First-principles data

1. disordered RuO2 layer on Ru(0001), with 3.8 OH per nm² (a model of ruthenium's native oxide), reaction C5H7O2* + H* → Hacac at a full inhibitor layer of acetylacetone (enol) (bound by Hacac + OH* → C5H7O2* + H2O; 2.5 per nm²), 1.57 nm² cell: optB88-vdW//r2SCAN+rVV10 (remark: r2SCAN+rVV10 missed its lab check on layers' densities and losses; a higher saddle may lie on the way; a structure isn't fully relaxed; its electronic state is in doubt; one patch of a glass that a learned potential made; other bonds change too) activation barrier 2.38 eV
2. a-Si3N4 surface bearing 4.3 NH2 groups and 4.3 NH groups per nm², reaction N-H* + Si(NCO)4 → N-Si(NCO)3* + HNCO, cell footprint 1.16 nm²: optB88-vdW//r2SCAN+rVV10 (remark: r2SCAN+rVV10 missed its lab check on barriers; its edge-sharing tetrahedra may be unusually reactive; one patch of a glass that a learned potential made; the slab has a lower form) activation barrier (from the adsorbed state) 0.41 eV, transition-state energy (relative to the separated reactants) -0.66 eV
3. amorphous Si2N2O (1.7 NH2/nm², 3.4 OH/nm², 3.4 NH/nm²), reaction N-H* + Mo(PhEt)2 → N-Mo(PhEt)(PhEt·H)* (Mo(PhEt)2 = bis(ethylbenzene)molybdenum), cell footprint 1.18 nm²: r2SCAN+rVV10 (remark: this method missed its lab check on barriers; a lower path may exist; crowded by its periodic images; its edge-sharing tetrahedra may be unusually reactive; one patch of a glass that a learned potential made; the slab has a lower form) activation barrier (from the adsorbed state) 2.32 eV, transition-state energy (relative to the separated reactants) 1.35 eV
4. bare ruthenium(10-10), reaction MoCl5 → MoCl4* + Cl*, cell footprint 0.92 nm²: RPBE//r2SCAN+rVV10 (remark: r2SCAN+rVV10 missed its lab check on barriers; its electronic state is in doubt; r2SCAN+rVV10's magnetism here may be an artefact) activation barrier (from the adsorbed state) 0.16 eV, transition-state energy (relative to the separated reactants) -4.50 eV
5. bare tungsten(110), reaction C7H18NO2Si* → C3H8N* + C4H10O2Si* at a full inhibitor layer of (3-aminopropyl)triethoxysilane (bound by APTES → SiC7H18NO2* + C2H5O*; 1.3 per nm²), cell footprint 1.48 nm²: optB88-vdW//r2SCAN+rVV10 (remark: r2SCAN+rVV10 missed its lab check on layers' densities and losses) activation barrier 0.82 eV
6. Ge(100)-(2×1), with one H on each dimer atom, reaction Si2H6 → SiH3* + SiH3*, 1.28 nm² cell: optB88-vdW//r2SCAN+rVV10 (remark: r2SCAN+rVV10 missed its lab check on barriers; a lower path may exist) activation barrier (from the adsorbed state) 2.35 eV, transition-state energy (relative to the separated reactants) 1.89 eV
7. clean TiN (100) facet, reaction [C6H6N]* + W(CO)6 → [C6H6N]W(CO)5* + CO at a full inhibitor layer of aniline (bound by aniline → C6H6N* + ½ H2; 4.5 per nm²), cell footprint 1.78 nm²: optB88-vdW//r2SCAN+rVV10 (remark: not checked against measurements; from a constrained structure, not a true saddle; its electronic state is in doubt) activation barrier (from the adsorbed state) 5.55 eV
8. Al2O3 (amorphous, 7.2 surface F per nm²), reaction Ru(dmbd)(CO)3 → Ru(dmbd)(CO)2* + CO (Ru(dmbd)(CO)3 = tricarbonyl(2,3-dimethylbutadiene)ruthenium), cell footprint 1.11 nm²: optB88-vdW//r2SCAN+rVV10 (remark: r2SCAN+rVV10 missed its lab check on barriers; one patch of a glass that a learned potential made; the slab has a lower form) activation barrier (from the adsorbed state) 1.49 eV, transition-state energy (relative to the separated reactants) 0.13 eV
9. amorphous HfO2 surface with an OH density of 6.7 nm⁻², reaction acetone → C3H5O* + H* (as an enolate), cell footprint 1.19 nm²: r2SCAN+rVV10 (remark: this method missed its lab check on barriers; one patch of a glass that a learned potential made) activation barrier (from the adsorbed state) 0.73 eV, transition-state energy (relative to the separated reactants) -0.33 eV
10. Si-H-terminated α-cristobalite SiO2(101) (4.9 groups/nm²), reaction Ru(PhEt)(Et-chd) → RuC16H22(H)* (in which its Ru-C bond parts, with what it took from the surface in brackets; Ru(PhEt)(Et-chd) = (1-ethyl-1,4-cyclohexadiene)(ethylbenzene)ruthenium), cell footprint 1.63 nm²: rev-vdW-DF2//r2SCAN+rVV10 (remark: r2SCAN+rVV10 missed its lab check on barriers; a lower path may exist) activation barrier (from the adsorbed state) 1.61 eV, transition-state energy (relative to the separated reactants) 1.00 eV
11. H–Si(110) (every top-layer Si singly H-terminated), reaction MoOCl4 → MoOCl3* + Cl* (opening one of the surface's Si-Si bonds), cell footprint 1.25 nm²: optB88-vdW//r2SCAN+rVV10 (remark: r2SCAN+rVV10 missed its lab check on barriers; a higher saddle may lie on the way; a spin crossing wasn't calculated; an approximate top, which may be no true saddle; an electron probably moves on adsorption; its electronic state is in doubt) activation barrier (from the adsorbed state) 1.72 eV
12. wurtzite-structure (B4) CoO(0001) with 5.7 bridging OH per nm², standing in for the native oxide of cobalt, reaction O-H* + Ru(cymene)(chd) → O-Ru(cymene)(chd·H)* (Ru(cymene)(chd) = (1,3-cyclohexadiene)(p-cymene)ruthenium), cell footprint 1.40 nm²: r2SCAN+rVV10 (remark: this method missed its lab check on barriers; a lower path may exist) activation barrier (from the adsorbed state) 1.24 eV, transition-state energy (relative to the separated reactants) -0.02 eV
13. bare WC(0001), ending in W, reaction Ru(dmbd)(CO)3 → C9H9O3Ru* + H* (by C-H scission; Ru(dmbd)(CO)3 = tricarbonyl(2,3-dimethylbutadiene)ruthenium), 0.88 nm² cell: rev-vdW-DF2//r2SCAN+rVV10 (remark: r2SCAN+rVV10 missed its lab check on barriers; a lower path may exist; crowded by its periodic images) activation barrier (from the adsorbed state) 0.85 eV, transition-state energy (relative to the separated reactants) -4.32 eV
14. bare platinum(111), reaction Ru(EtCp)(NC4H4) → Ru(EtCp)* + NC4H4* (Ru(EtCp)(NC4H4) = (ethylcyclopentadienyl)(pyrrolyl)ruthenium), cell footprint 1.07 nm²: optB88-vdW//r2SCAN+rVV10 (remark: r2SCAN+rVV10 missed its lab check on barriers; a lower, reacted state exists; its electronic state is in doubt) activation barrier (from the adsorbed state) 0.66 eV
15. native W oxide modelled as amorphous WO3 at an OH density of 4.1 nm⁻², after the reaction O-H* + MoOF4 → O-MoOF3* + HF, reaction MoOF3* + H2 → MoHOF2* + HF, cell footprint 1.46 nm²: r2SCAN+rVV10 (remark: not checked against measurements; one patch of a glass that a learned potential made; the precursor's own reaction is doubtful) activation barrier (from the adsorbed state) 1.46 eV, transition-state energy (relative to the separated reactants) 1.34 eV, reaction energy (from the separated reactants to the adsorbed products) 1.13 eV, reaction energy (from the separated reactants to the separated products) 1.63 eV, reaction energy (from the separated reactants to the separated products, with the surface annealed) 1.34 eV, desorption energy of the gaseous product 0.50 eV
16. Si0.5Ge0.5(100)-(2×1), with one H on each dimer atom, reaction Ge-H* + Ru(EtCp)2 → Ge-Ru(EtCp)* + EtCpH (Ru(EtCp)2 = bis(ethylcyclopentadienyl)ruthenium), 1.22 nm² cell: r2SCAN+rVV10 (remark: this method missed its lab check on barriers; one random arrangement of the alloy) activation barrier (from the adsorbed state) 1.83 eV, transition-state energy (relative to the separated reactants) 1.18 eV
17. amorphous MoO3 with 4.1 OH per nm² (a model of molybdenum's native oxide), reaction O-H* + MoO2Cl2 → O-MoO2Cl* + HCl at a full inhibitor layer of pyridine (bound by pyridine → C5H4N* + H*; 2.0 per nm²), less one molecule per cell,, 1.46 nm² cell: HSE06-D3(BJ)//r2SCAN+rVV10 (remark: not checked against measurements; a lower path may exist; from a constrained structure, not a true saddle; its electronic state is in doubt; one patch of a glass that a learned potential made; the constraint may raise the top) activation barrier (from the adsorbed state) 1.39 eV
18. Cu(100) with 0.5 ML Cl in fourfold hollows, c(2×2), reaction Mo(CO)6 → Mo(CO)5* + CO* (and then CO leaves to the gas), cell footprint 1.01 nm²: optB88-vdW//r2SCAN+rVV10 (remark: r2SCAN+rVV10 missed its lab check on barriers) activation barrier (from the adsorbed state) 1.39 eV, transition-state energy (relative to the separated reactants) 0.90 eV
19. hydroxylated monoclinic ZrO2(-111), with 4.5 bridging OH per nm², carrying the product of O-H* + Ru(EtCp)(dmpd) → O-Ru(EtCp)* + Hdmpd, reaction Ru(EtCp)* + H2 → RuH* + EtCpH, 1.33 nm² cell: optB88-vdW//r2SCAN+rVV10 (remark: not checked against measurements; a barrierless path may exist; from a constrained structure, not a true saddle; includes a rearrangement of the surface) activation barrier (from the adsorbed state) 0.30 eV
20. bare rhodium(111), reaction [C6H5N]H* + Ru(EtCp)2 → [C6H5N]Ru(EtCp)* + EtCpH (Ru(EtCp)2 = bis(ethylcyclopentadienyl)ruthenium) at a full inhibitor layer of aniline (bound by aniline → C6H6N* + ½ H2; 3.0 per nm²), cell footprint 0.99 nm²: r2SCAN+rVV10 (remark: not checked against measurements; crowded by its periodic images; r2SCAN+rVV10's magnetism here may be an artefact) activation barrier (from the adsorbed state) 2.78 eV
21. clean C54-TiSi2(001) surface, reaction Hf(NMe2)4 → C8H23HfN4* + H* (by C-H scission; Hf(NMe2)4 = tetrakis(dimethylamido)hafnium) at a full inhibitor layer of butylphosphonic acid (bound by BuPO3H2 → PC4H10O3* + H*; 3.8 per nm²), cell footprint 1.57 nm²: r2SCAN+rVV10 (remark: not checked against measurements; an unconfirmed saddle; the slab has a lower form) activation barrier (from the adsorbed state) 1.47 eV
22. (0001) facet of hexagonal La2O3 bearing 10.0 hydroxyl (OH) groups per square nanometer, reaction MoO2Cl2 → MoO2Cl* + Cl*, cell footprint 1.20 nm²: optB88-vdW//r2SCAN+rVV10 (remark: r2SCAN+rVV10 missed its lab check on barriers; a higher saddle may lie on the way; an unconfirmed saddle; includes a surface proton's move; other bonds change too; the slab has a lower form; the surface has many forms, and lower ones may exist) activation barrier (from the adsorbed state) 0.09 eV
23. bare cubic TaN(100), distorted, reaction [C2H3O2]* + MoO2Cl2 → Cl* + [C2H3O2]MoO2Cl* at a full inhibitor layer of acetic acid (bound by AcOH → C2H3O2* + ½ H2; 5.2 per nm²), 1.54 nm² cell: rev-vdW-DF2//r2SCAN+rVV10 (remark: not checked against measurements; an unconfirmed saddle; the adsorbed precursor is ionized, so this holds only at about one per cell; the ideal slab's distortion is peculiar to this cell) activation barrier (from the adsorbed state) 1.30 eV
24. a-Ta2O5 (4.7 OH/nm²) bearing O-MoH(C5H5)2* formed by O-H* + Cp2MoH2 → O-MoH(C5H5)2* + H2, reaction MoH(C5H5)2* + H2 → MoH2(C5H5)* + CpH, cell footprint 1.27 nm²: rev-vdW-DF2//r2SCAN+rVV10 (remark: not checked against measurements; one patch of a glass that a learned potential made; the precursor's own reaction is doubtful; the slab has a lower form) activation barrier (from the adsorbed state) 1.93 eV, transition-state energy (relative to the separated reactants) 1.87 eV, reaction energy (from the separated reactants to the adsorbed products) 0.54 eV, reaction energy (from the separated reactants to the separated products) 2.07 eV, reaction energy (from the separated reactants to the separated products, with the surface annealed) 1.81 eV, desorption energy of the gaseous product 1.52 eV
25. bare cobalt(0001), reaction Ru(EtCp)2 → C14H17Ru* + H* (by C-H scission; Ru(EtCp)2 = bis(ethylcyclopentadienyl)ruthenium) at a full inhibitor layer of acetic acid (bound by AcOH → C2H3O2* + ½ H2; 6.8 per nm²), less one molecule per cell,, cell footprint 1.47 nm²: r2SCAN+rVV10 (remark: not checked against measurements) activation barrier (from the adsorbed state) 1.42 eV
26. bare Mo(110), reaction C3H8N* + H2 → NMe3 + H* at a full inhibitor layer of trimethylamine (bound by NMe3 → C3H8N* + ½ H2; 3.3 per nm²), 1.54 nm² cell: rev-vdW-DF2//r2SCAN+rVV10 (remark: r2SCAN+rVV10 missed its lab check on layers' densities and losses; the saddle may be that of another motion) activation barrier (from the adsorbed state) 0.27 eV, transition-state energy (relative to the separated reactants) 0.17 eV, largest barrier from a minimum on the path itself 1.55 eV